TM gives MgAlIn2 (space group I-4m2, #119) (+3% biaxial strain in the (001) plane) (remark: doubtful) an energy relative to the unstrained cell of 5.418 meV/atom. DFT (PBEsol) predicts that MgB2GeO6 (space group R-3) (+3% biaxial strain in the (11-20) plane) has an energy relative to the unstrained cell of 14.85 meV/atom and a mean in-plane stress, positive in tension of 8.500 GPa. DFT (r2SCAN) gives In5As4Sb (space group I-4m2, #119) (+2.4% uniaxial strain along [001]) an energy relative to the unstrained cell of 2.647 meV/atom and a uniaxial stress, positive in tension of 1.215 GPa. hybrid DFT (HSE06) predicts that Cu3AsS4 (space group P-43m, #215) (+2% uniaxial strain along [110]) has an energy relative to the unstrained cell of 1.998 meV/atom and a uniaxial stress, positive in tension of 1.750 GPa. DFT (r2SCAN) predicts that Si2S3O (space group C2, #5) (+3% biaxial strain in the (010) plane, other dimensions held) has an energy relative to the unstrained cell of 10.80 meV/atom and a mean in-plane stress, positive in tension of 2.641 GPa. DFT (r2SCAN) gives InAl2N3 (space group P-3m1) (+1% uniaxial strain along [1-100]) an energy relative to the unstrained cell of 1.101 meV/atom and a uniaxial stress, positive in tension of 3.771 GPa. SevenNet-l3i5 (machine-learned potential) predicts that In4AlN5 (space group Imm2) (-1.2% uniaxial strain along [010]) has an energy relative to the unstrained cell of 1.036 meV/atom and a uniaxial stress, positive in tension of -1.859 GPa. DFT (r2SCAN) predicts that Mg2CdZnSe4 (space group P-4m2, #115) (+2% biaxial strain in the (110) plane, other dimensions held) has an energy relative to the unstrained cell of 7.143 meV/atom and a mean in-plane stress, positive in tension of 2.111 GPa. DFT (r2SCAN) gives lanthanum diselenide (LaSe2) (space group Immm, #71) (+1.5% biaxial strain in the (010) plane) an energy relative to the unstrained cell of 3.461 meV/atom and a mean in-plane stress, positive in tension of 1.213 GPa. DFT (PBEsol) predicts that zinc-blende InP (space group F-43m) (+2.4% uniaxial strain along [110], other dimensions held) has an energy relative to the unstrained cell of 5.160 meV/atom and a uniaxial stress, positive in tension of 2.664 GPa. PET-OMat-S+D3(BJ) (machine-learned potential) gives Cs2AuCl (space group Cmcm) (+2.4% biaxial strain in the (001) plane) an energy relative to the unstrained cell of 3.077 meV/atom and a mean in-plane stress, positive in tension of 0.485 GPa. PET-MAD-S 1.6 (machine-learned potential) predicts that MgZnSeS (space group P1, #1) (+2.4% biaxial strain in the (001) plane, other dimensions held) has an energy relative to the unstrained cell of 10.08 meV/atom and a mean in-plane stress, positive in tension of 2.882 GPa. DFT (r2SCAN) gives Tl3VSe4 (space group I-43m) (+4.5% biaxial strain in the (111) plane, other dimensions held) an energy relative to the unstrained cell of 17.10 meV/atom and a mean in-plane stress, positive in tension of 1.818 GPa. DFT (PBEsol) gives zinc blende cadmium telluride (+2% biaxial strain in the (111) plane) an energy relative to the unstrained cell of 5.730 meV/atom and a mean in-plane stress, positive in tension of 1.386 GPa. PBEsol+D3(BJ) gives Ba2HfSe4 (space group I4/mmm, #139) (+1.5% biaxial strain in the (001) plane) an energy relative to the unstrained cell of 5.232 meV/atom and a mean in-plane stress, positive in tension of 1.839 GPa. PET-MAD-S 1.6+D3(BJ) (machine-learned potential) gives CsSnGaF6 (space group P1, #1) (-2.4% uniaxial strain along [001]) an energy relative to the unstrained cell of 0.432 meV/atom and a uniaxial stress, positive in tension of -0.336 GPa.